formula	space group	case	method	DOS near EF (about ±0.4 eV) [states/eV per atom]
LaCu4AsP2	P4/nmm, tetragonal	neutral La monovacancy, supercell size: 32 atoms	r²SCAN+SOC	0.277
ScPt2Zn2Ga2	R-3m, rhombohedral	neutral Sc-on-Ga antisite defect, supercell size: 28 atoms	r²SCAN	0.412
rock salt TiN	-	Al replacing Ti, site fraction 1/16	vdW-DF3-opt2	0.391
Pt2ZnGa2	P-3m1	Ag substituting for Pt, 16.7% Ag	r²SCAN	0.241
A15 Cr3Rh	Pm-3n	-	HSE	0.940
Y2RuNiGa4	Amm2	Ta substituting for Y (next to 10 Ga and 3 Ni), 1 in 8	r²SCAN	0.559
Hf4Zr2GaSb2	Amm2, orthorhombic	-	optB86b-vdW	0.419
La2AsTe	R3m, rhombohedral	I replacing Te, site fraction 1/13	optB88-vdW	0.539